Calculated properties

Compound	System	Theory	Remark	Stable charge across the gap of Si0.5Ge0.5 [e]
Si dangling bond (backed by two Si and one Ge) with added H near the interface of SiO2 on Si0.5Ge0.5(001) strained to Si	0.8 Å into the Si0.5Ge0.5 from interface 2	hybrid DFT (HSE06)	one site in one model; shallow levels aren't counted; a lower structure may be missing	0.00
N on Si's site with added H near the interface of pseudomorphic Si0.5Ge0.5 on Si(001)	3.1 Å into the Si from interface 1	hybrid DFT (HSE06)	one site in one model; shallow levels aren't counted	0.00